DFT results

Ga(010) contact to 1L SnO by r²SCAN+rVV10 with HSE06 band edges (remark: this method failed a lab check: a barrier's change between two contacts, against spectra) -> Schottky barrier height for electrons 1.64 eV, Schottky barrier height for holes 2.349 eV
P21/c LaTaO4(100) on F-43m GaAs(110) by r²SCAN+rVV10 -> separation work 0.80 J m⁻², shortest interatomic distance across the interface 2.01 angstrom, interface dipole -1.64 eV
IrO2 on GaP(001) by r2SCAN meta-GGA -> interface energy -1.68 J m⁻²
Mo3Ca–a-Al2O3 interface by r2SCAN meta-GGA (remark: a learned potential made the glass) -> separated-electrode WF 2.736 eV, unrelaxed W_sep 2.252 J m⁻²